formula	system	theory	remark	result
Si interstitial near the SiO2/Si3N4 interface	2.3 Å inward from interface 1 in amorphous Si3N4, bonded to 2 N at q = +2 and to 1 N + 3 Si at q = -2	HSE06	one site in one model; this method missed its lab check	Fermi-contact term A_iso for Si-29, atom of highest spin density, q = -1 -323.3 MHz
Si vacancy near the interface of SiO2 on Si(001) under 1.5% biaxial tension	Si side of interface 1, 2.1 Å in, site bound to 4 Si	HSE06	one site in one model; the defect moves or rebonds away from this site; its rebonding leaves an atom further out short of a bond; this method missed its lab check	Fermi-contact term A_iso for Si-29, atom of highest spin density, q = -1 -452.7 MHz
Si_C substitutional defect near the nitrided SiO2/4H-SiC(11-20) interface	at a depth of 2.1 Å in the 4H-SiC from interface 2, site bound to 4 Si	HSE06	one site in one model; this method missed its lab check	Fermi-contact term A_iso for Si-29, atom of highest spin density, q = +1 1.9 MHz